Computed values

Compound, Space group, Functional, E_CBM − E(Ce³⁺ 5d) [eV]
CaP2SO9, P21, "PBEsol, at the excited state's structure", 0.71